silica (SiO2) (space group I4_1/amd) / LDA (remark: doubtful: it includes the strain energy of another functional's geometry) / ΔE relative to P1: 10.13 meV atom⁻¹